Computed values

Q: What does vdW-DF2 give for the V$_{\mathrm{Pt}}^{×}$ defect (site 1 of 2) in ZrTa$_{2}$Pt$_{2}$Se$_{10}$ (zirconium tantalum platinum selenide) (P3m1, No. 156) (45-atom cell, μ$_{i}$ = μ$_{i}$(pure element)) (remark: doubtful: it includes the strain energy of another functional's geometry)?
A: The defect formation energy is 2.3 eV.

Task: estimate the r2SCAN+rVV10 result for the Co$_{\mathrm{Pt}}^{×}$ defect in PdPtCo$_{2}$Ge$_{2}$ (palladium platinum cobalt germanide) (P4mm, No. 99) (24-atom cell, μ$_{i}$ = μ$_{i}$(pure element)).
Answer: defect formation energy 0.8 eV

Task: estimate the r2SCAN meta-GGA result for the V$_{\mathrm{Zn}}^{×}$ defect (site 2 of 5) in Mg$_{2}$CdZn$_{5}$O$_{8}$ (magnesium cadmium zinc oxide) (P3m1, No. 156) (64-atom cell, μ$_{i}$ = μ$_{i}$(pure element)).
Answer: defect formation energy 6.2 eV

Task: estimate the MACE-MPA-0 (machine-learned potential) result for a neutral Fe vacancy (site 1 of 3) in Fe7Ir (I4/mmm) (32-atom cell, Fe-rich).
Answer: defect formation energy 1.8 eV

Task: estimate the rMS-RPBEl result for a neutral C vacancy (next to 6 Ti) in TaTi3C4 (Pm-3m) (32-atom cell, from the pure elements) (remark: doubtful: it includes the strain energy of another functional's geometry).
Answer: defect formation energy 0.7 eV

Task: estimate the r2SCAN meta-GGA result for the V$_{\mathrm{Zn}}^{×}$ defect (5-fold site) in intermetallic Sr$_{3}$YZn$_{4}$ (P4/mmm, No. 123) (32-atom cell, μ$_{i}$ = μ$_{i}$(pure element)).
Answer: defect formation energy 1.2 eV

Task: estimate the DFT (PBEsol) result for the V$_{\mathrm{Cr}}^{×}$ defect (site 2 of 4) in intermetallic Zr$_{3}$Cr$_{8}$Al (P3m1, No. 156) (36-atom cell, μ$_{i}$ = μ$_{i}$(pure element)).
Answer: defect formation energy 2.0 eV

Q: What does PET-OMAD-S (machine-learned potential) give for a neutral Sb-on-Sc antisite (14-fold site) in Sc5Sn2Sb (I4/mcm) (32-atom cell, from the pure elements)?
A: The defect formation energy is 1.7 eV.